PET-OMat-S (machine-learned potential) run on Pt2Pd2Si3Ge (Pm) (remark: without LO-TO splitting) finished: ω_max(Γ) = 367 cm-1